First-principles data

| Formula | Case | Functional | Remark | Result |
|---|---|---|---|---|
| AlN(10-10), with one OH on each top Al and one H on each top N | N atom (in C6H18N3Ti; bonded to 2 C and Ti; one of 3 alike) of the adsorbed product of the step O-H* + Ti(NMe2)4 → O-Ti(NMe2)3* + HNMe2, coverage 1.08 per nm² | PBEsol ΔSCF on r²SCAN+rVV10 geometries | its lab check passed, but had no case like this; the surface is metastable, as it has a lower form; the product may have lower forms | N 1s binding energy (referenced to the vacuum level of the adsorbate-free surface, calibrated to one measured line) 402.94 eV; N 1s CLS relative to the substrate component 1.07 eV |
| hydroxylated m-HfO₂(1̄11) with terminal and bridging OH coverages of 2.3 and 2.3 nm⁻² | N atom (in C10H24N3W; bonded to C and W, and to Hf of the surface) of the adsorbed product of the step O-H* + W(NtBu)2(NMe2)2 → O-W(NtBu)2(NMe2)* + HNMe2, adsorbed at an areal density of 0.76/nm² | PBEsol ΔSCF on r²SCAN+rVV10 geometries | its lab check passed, but had no case like this; the product may have lower forms | N 1s binding energy (referenced to the vacuum level of the adsorbate-free surface, calibrated to one measured line) 402.06 eV |
| Si(100)-(2×1), with one F on each dimer atom | N atom (in C2H6N; bonded to 2 C, and to Si of the surface) of reacted Ta(NMe2)5 (split into C8H24FN4Ta (with F from the slab, with no bond to the surface) and C2H6N (on Si)), coverage 0.85 per nm² | PBEsol ΔSCF on r²SCAN+rVV10 geometries | its lab check passed, but had no case like this; other products may be lower | N 1s binding energy (referenced to the vacuum level of the adsorbate-free surface, calibrated to one measured line) 404.13 eV |
| (101)-oriented α-cristobalite SiO₂ with surface concentrations of 2.4 × 10¹⁴ OSi(CH3)3/cm² and 2.4 × 10¹⁴ OH/cm² | N atom (in NH; bonded to H, and to C and Si of the surface; accepting an H bond from O, donating an H bond to O) of reacted NH (turned into CH4N (with CH3 from the slab, on Si)), adsorbed at an areal density of 0.61/nm² | r²SCAN ΔSCF on r²SCAN+rVV10 geometries | its lab check passed, but had no case like this; one of several forms of this termination; other products may be lower | N 1s binding energy (referenced to the vacuum level of the adsorbate-free surface, calibrated to one measured line) 403.52 eV |
| pristine Ru(0001) | N atom (bonded to 3 C and Al) of intact adsorbed AlH3(NMe3), adsorbed at an areal density of 0.99/nm² | RPBE ΔSCF on r²SCAN+rVV10 geometries | its lab check passed, but had no case like this; the hole is probably overscreened in this small cell | N 1s binding energy (referenced to the Fermi level, calibrated to one measured line) 402.22 eV |
| bare β-Si₃N₄ (0001) surface | N atom (in C8H19N2Si; bonded to C and Si, and to Si of the surface; N-C 1.49 Å, N-Si 1.75 Å, N-surface Si 1.71 Å) of reacted SiH2(NHtBu)2 (split into C8H19N2Si (on N and Si), H (on Si) and 2 × H (on N)), adsorbed at an areal density of 0.67/nm² | PBEsol ΔSCF on r²SCAN+rVV10 geometries | its lab check passed, but had no case like this; the surface is metastable, as it has a lower form; other products may be lower | N 1s binding energy (referenced to the vacuum level of the adsorbate-free surface, calibrated to one measured line) 403.19 eV; N 1s CLS relative to the substrate component 0.38 eV |
| amorphous SiO2 on amorphous InGaZnO4 (model 2) | added N atom (bonded to 1 Si at 1.68 Å, 1 Zn at 1.91 Å and 1 In at 2.03 Å; 0.6 Å into the amorphous InGaZnO4 from the interface) at an O vacancy with 2 N in place of 2 O beside it (charge 0; 1.3 Å into the amorphous InGaZnO4 from the interface) in a stack | HSE06 ΔSCF | atoms' shifts narrowly missed their lab check; one small model of the interface; includes a wider rearrangement of the stack; atoms move off their sites | N 1s peak position (binding energy, amorphous InGaZnO₄ VBM at zero, calibrated to one experimental peak) 393.86 eV |
| bare (010) surface of NiSi (space group Pnma, b < a and b < c) | N atom (bonded to 2 C and Ta; N-C 1.45 Å, N-Ta 1.94 Å; one of 2 alike) of intact adsorbed Ta(NMe2)5, adsorbed at an areal density of 0.44/nm² | PBEsol ΔSCF on r²SCAN+rVV10 geometries | its lab check passed, but had no case like this; the thin slab distorts; the surface is metastable, as it has a lower form; at best metastable, as a reacted form is lower; a charge-transfer final state, so the main line may lie higher | N 1s binding energy (referenced to the Fermi level, calibrated to one measured line) 399.41 eV |